Formula	Space group	System	Method	Remark	Result
otherwise H-covered diamond(110) surface	-	reaction PH2* → PH* + H* (decomposition of an adsorbed fragment; the group's H moves to a surface C atom that is bonded to its site) at two bonded surface atoms (C-PH2 and bare C), 1.07 nm² supercell	transition-state theory on rev-vdW-DF2//r²SCAN+rVV10	r2SCAN+rVV10 missed its lab check on barriers	log10 of the rate constant of crossing the barrier in s⁻¹ (700 °C) 10.1; log10 of the rate constant of crossing the barrier in s⁻¹ (900 °C) 10.6; log10 of the rate constant of crossing the barrier in s⁻¹ (1100 °C) 11.0
amorphous SiO₂ slab bearing 4.1 OH per square nanometer of surface	-	band of the Si-O stretch of O bonded to Hf and Si (mixed with the Hf-O stretch of O bonded to Hf and Si; motion of the slab's own bonds; one mode per cell) at the reacting site before the step O-H* + O-HfBr3* → (O)2HfBr2* + HBr (earlier: HfBr4 binds at O-H and loses Br as HBr), cell area 1.5 nm²	rev-vdW-DF2	not checked against measurements; one small patch, and a learned potential made the glass	infrared intensity (per cell, field normal to the surface) 330 km/mol
N2 O1 Si2	Cmc2₁	carbon–boron complex (C_N–B_Si), charge -1, spin 1/2, about C1 symmetry, nucleus: Si with 1 O at 1.63 Å and 3 N at 1.70 to 1.74 Å, 4.2 Å from the atom with the most spin	DFT-HSE06	the isotropic part lacks core polarization	isotropic ²⁹Si hyperfine coupling a -7.89 MHz; axial ²⁹Si hyperfine coupling b (A∥ = a + 2b) -0.69 MHz
ZnTe (F-43m) at a substitutional N doping level of 5.6×10²⁰ cm⁻³ (Te-site dopant fraction x = 3.12%)	-	without spin-orbit coupling, r2SCAN+rVV10 cell size and shape kept as before doping, periodically spaced neutral dopants	DFT-r2SCAN	not checked against measurements	Fermi level below the valence band edge 0.139 eV; Fermi level below the conduction band edge 1.552 eV
a-HfO₂/a-InGaZnO₄ stack	-	Hf atom (bonded to 6 O at 1.98 to 2.34 Å; 2.3 Å from the defect's centre; 0.8 Å into the amorphous HfO2 from the interface) at an O vacancy (charge 0; 1.9 Å into the amorphous HfO2 from the interface) in a stack	HSE06 ΔSCF	atoms' shifts narrowly missed their lab check; one small model of the interface; includes a wider rearrangement of the stack; atoms move off their sites; the carrier is trapped on other atoms nearby; the frozen core made Hf's shifts 21% too large in test molecules	core-level Hf 4f binding-energy shift (relative to the mean line inside the amorphous HfO2 without the defect) -0.46 eV
Ge(111), with one H on each top Ge atom	-	band of the Ge-H stretch of GeH bonded to three Ge (5 modes per cell) at the reacting site before the step Ge-H* + Hf(NMe2)4 → Ge-Hf(NMe2)3* + HNMe2, 1.2 nm² cell	rev-vdW-DF2	-	harmonic wavenumber (intensity-weighted mean) 1958 cm-1
GaAl₃P₄ (gallium aluminum phosphide)	P4̄3m	rhenium substitutional on gallium (Re_Ga), ordered alloy	DFT-HSE06	a charge may not be stable	highest stable charge 2 e
wurtzite AlN	P63mc	Ge on Al's site next to Ge on Al's site, charge +1, spin 1/2, about Cs symmetry, nucleus: Al with 4 N at 1.88 to 1.90 Å, 6.23 Å from the atom with the most spin, mean of 2 alike	DD-PBE0 on HSE06 geometries	this charge is never the stable one; rough, as it's sensitive to the k-mesh; the isotropic part lacks core polarization	isotropic ²⁷Al hyperfine coupling a 13.1 MHz; axial ²⁷Al hyperfine coupling b (A∥ = a + 2b) 0.25 MHz
hydrogen interstitial (H_i) in a-In-Ga-Zn-O with In:Ga:Zn = 5:1:3	-	168-atom supercell, sample 5, EF at the CBM, referenced to ½H₂	DD-PBE0	a learned potential made the glass; the activation energy is too high, to judge by measurements	lowest formation energy plus long-range migration barrier (charge +1) 0.27 eV
hexagonal La₂O₃	P3̄m1	oxygen–silicon complex (Oᵢ–Si_La), charge 0, spin 1/2, about C1 symmetry, nucleus: La with 8 O at 2.40 to 2.80 Å, 2.79 Å from the atom with the most spin, mean of 2 alike	DFT-HSE06	this charge is never the stable one; the isotropic part lacks core polarization	isotropic ¹³⁹La hyperfine coupling a -19.0 MHz; axial ¹³⁹La hyperfine coupling b (A∥ = a + 2b) -1.46 MHz
amorphous indium-gallium oxide (1:2 In:Ga)	-	O atom (bonded to 2 In and 1 Ga; 2.78 Å from the defect) at an O vacancy holding one H (charge -1; as H on metal; the missing O was bonded to 2 In and 1 Ga; nearest metals In at 1.6 Å, Ga at 1.8 Å, In at 2.5 Å, Ga at 3.1 Å and Ga at 3.3 Å)	HSE06 on r²SCAN geometries	such values missed their lab check; a learned potential made the glass; metals trap two of the electrons, and in HSE06 such forms are almost never as stable as charge +1	quadrupole coupling C_Q of ¹⁷O 4.69 MHz
Al(CH3CH(CH2)CH3)3 adsorbed on Al/Sc-terminated Al3Sc(111) precovered with 2.5 (Cp) per nm²	-	surface cell area 2.03 nm²	r²SCAN+rVV10//rev-vdW-DF2	the same calculation in rev-vdW-DF2 missed its lab check on clean surfaces; it binds differently on the clean surface	change in adsorption energy from the clean surface (positive if weaker) 0.48 eV